First-principles data

Ca3Cu4Al2 [C2/m], (20-1) surface, ending in half a plane of Ca over Ca and Cu by r²SCAN -> surface energy γ 0.83 J/m^2
marcasite FeTe<sub>2</sub>, oxygen-for-tellurium substitution by r2SCAN with HSE06 band edges (remark: further charges may be stable) -> number of unpaired spins in charge state +1 3, number of unpaired spins in charge state -1 1
4H-CSi, boron–phosphorus complex (B<sub>C</sub>–P<sub>C</sub>) by HSE06 -> binding energy (Fermi level at the valence band maximum, energy released on pairing) 0.21 eV, binding energy (Fermi level in the middle of the gap, energy released on pairing) 0.49 eV, binding energy (Fermi level at the conduction band minimum, energy released on pairing) 0.49 eV, binding energy (neutral pair from neutral constituents, energy released on pairing) 3.04 eV
cubic antiperovskite Mg<sub>3</sub>NSb(100), outermost layer a half layer of MgSb, subsurface Mg<sub>2</sub>N, from the bulk band edges by HSE06 -> EA 3.41 eV
CdS<sub>3</sub>Zn<sub>2</sub> [Cc], antisite sulfur on the cadmium sublattice by r2SCAN with HSE06 band edges -> FWHM at 300 K of the luminescence from hole capture by a centre of charge -1 0.51 eV
IrK<sub>2</sub>Na<sub>2</sub>O<sub>4</sub>(010) [P2<sub>1</sub>/c], outermost layer 2 O, subsurface 2 Na by r²SCAN -> occupied surface-state level above the bulk VBM 0.63 eV, energy separation of unfilled surface states below the conduction-band bottom 0.12 eV, mean of the two principal surface stresses (tension positive) -0.9 N/m
Ti4NiIr3 [I4/mmm], (101) surface, ending in Ni over Ti by r²SCAN -> work function 4.07 eV
InGa2Te3 [C2/m] by r2SCAN+rVV10 -> exfoliation energy per unit area 14.3 meV/Å², E<sub>exf</sub> 59 meV/atom, monolayer E<sub>vac</sub> − E<sub>VBM</sub> 5.24 eV, single-layer electron affinity 3.61 eV
sulvanite Cu<sub>3</sub>NbSe<sub>4</sub>(100), outermost layer a half layer of Cu, subsurface 2 Se, from the bulk band edges by HSE06 -> ionisation energy 5.12 eV
tetragonal spinel Mn<sub>2</sub>O<sub>4</sub>Zn(110), outermost layer a half layer of Zn, subsurface 2 O, from the bulk band edges by HSE06 -> ionisation energy 5.76 eV
Ag<sub>2</sub>Al<sub>2</sub>S<sub>3</sub>Te(001) [C2], outermost layer Ag, subsurface Te, from the bulk band edges by HSE06 -> EA 3.59 eV
As<sub>2</sub>GaLiNa<sub>2</sub>(110) [Cmce], outermost layer Na, subsurface As and Ga, from the bulk band edges by HSE06 -> EA 2.83 eV
Hf<sub>3</sub>O<sub>8</sub>Ti(001) [I-42m], outermost layer 2 O, subsurface HfTi, from the bulk band edges by r²SCAN -> ionisation energy 8.05 eV
As<sub>4</sub>GeHg<sub>2</sub>Si [I-4], antisite silicon on the germanium sublattice, in the growth that favours it most by r2SCAN+rVV10 with HSE06 band edges -> midgap formation energy -0.02 eV
GaGeMn(100) [P4/nmm], outermost layer GaGeMn, subsurface GaGeMn by r²SCAN -> local magnetic moment of the topmost Mn atoms 3.76 μB
Zr5Sn3P [P63/mcm], (0001) surface, ending in half a plane of Zr2P over Zr3Sn3 by r²SCAN -> mean of the two principal surface stresses (tension positive) 1.2 N/m
PdSeO3 [P21/m], O vacancy, site 4f at 0.3 0.54 0.29, in equilibrium with the phases into which the crystal would decompose by r2SCAN+rVV10 with HSE06 band edges -> midgap formation energy 0.88 eV
Fe<sub>5</sub>NiO<sub>8</sub>(10-11) [R-3m], outermost layer Fe, subsurface Fe and 4 O by r²SCAN -> work function 3.71 eV
LaN<sub>2</sub>OTa(001) [Fmmm], outermost layer TaON, subsurface LaN, from the bulk band edges by HSE06 -> ionisation energy 5.66 eV
cubic P<sub>2</sub>Si, dilute As impurity by r²SCAN (remark: it replaces P) -> solution energy referenced to the solute chemical potential at saturation 0.37 eV, ΔV 3.9 Å³ per solute atom
tetragonal PbTiO3 [P4mm], Ti on Pb's site by DD-RSH-CAM (remark: further charges may be stable) -> no-phonon line energy for electron trapping by the defect in charge state +2 2.38 eV, relaxation energy for electron capture in charge state +2 1.02 eV, mean phonon energy ħω for electron capture at q = +2 84 meV, lower-bound Huang-Rhys factor for capture of an electron by the defect with charge +2 12.2, classical energy barrier to non-radiative electron capture by the defect in charge state +2 0.45 eV, free-to-bound emission peak (radiative electron capture, initial q = +2) 1.36 eV
CuGeSe3 [P21/m] by r2SCAN+rVV10 -> exfoliation energy per unit area 21.3 meV/Å², E<sub>exf</sub> 105 meV/atom, monolayer DOS at E<sub>F</sub> 0.23 per eV per atom, work function difference ΔΦ between the two faces of the monolayer 0.27 eV, out-of-plane distance between a layer's outermost nuclei 3.09 Å
Hg<sub>3</sub>Li(10-10) [P6<sub>3</sub>/mmc], outermost layer LiHg, subsurface 2 Hg by r²SCAN -> surface energy γ 0.34 J/m^2
InO<sub>5</sub>SrTa(10-2) [C2/c], outermost layer O, subsurface O and SrInTaO by r²SCAN -> occupied surface-state level above the bulk VBM 0.37 eV, energy separation of unfilled surface states below the conduction-band bottom 0.78 eV, mean of the two principal surface stresses (tension positive) 1.5 N/m
Nb<sub>2</sub>O<sub>5</sub>(001) [P1], outermost layer 3 O, subsurface O, 3 O and 4 Nb, from the bulk band edges by r²SCAN -> EA 4.35 eV; vs experiment: Nb2O5 (phase not stated): electron affinity = 4.25 eV
rock-salt HfN, dilute Fe impurity by r²SCAN (remark: it replaces Hf) -> solution energy referenced to the solute chemical potential at saturation 1.72 eV, ΔV -2.3 Å³ per solute atom, impurity moment μ<sub>imp</sub> 3.1 μB
bixbyite In<sub>2</sub>O<sub>3</sub>, carbon–tungsten complex (C<sub>O</sub>–W<sub>In</sub>) by HSE06 (remark: C_O–W_In(+6) has rearranged away from the named sites; the host may rearrange around C_O–W_In(+6); C_O–W_In(+6) may not be converged; C_O–W_In(+5) has rearranged away from the named sites; the host may rearrange around C_O–W_In(+5); C_O–W_In(+5) may not be converged; a level of C_O–W_In may be missing) -> E(6+/5+) - E<sub>VBM</sub> 1.11 eV, E<sub>CBM</sub> - E(6+/5+) 1.49 eV
Zn4TeSe3 [P-43m], Zn vacancy by HSE06 (remark: further charges may be stable) -> E(2+/−) - E<sub>VBM</sub> 0.30 eV, E<sub>CBM</sub> - E(2+/−) 1.83 eV, E(−/2−) - E<sub>VBM</sub> 0.84 eV, E<sub>CBM</sub> - E(−/2−) 1.29 eV
TaNbSe<sub>3</sub> [P2<sub>1</sub>/m], random solid solution by r²SCAN -> formation enthalpy -0.94 eV atom⁻¹
4H-Ag [P6<sub>3</sub>/mmc], dilute Sn impurity by r²SCAN (remark: it replaces Ag) -> solution energy relative to the elemental solute 0.04 eV, solution energy referenced to the solute chemical potential at saturation 0.04 eV, ΔV 5.7 Å³ per solute atom
Ba<sub>4</sub>Te<sub>3</sub> [R-3m] by r2SCAN+rVV10 -> minimum barium–tellurium bond distance d<sub>min</sub> 3.46 Å
In4AsP3 [P-43m], neutral As vacancy, As-rich by r2SCAN+rVV10 -> ΔE<sub>f</sub> 3.09 eV